First-principles data

Crystal  Theory  Calculated band gap of MoS2 [eV]  Calculated band gap of CaFI [eV]
bilayer with CaFI on top of MoS2  HSE06 with r²SCAN's spin-orbit shift  2.07  5.25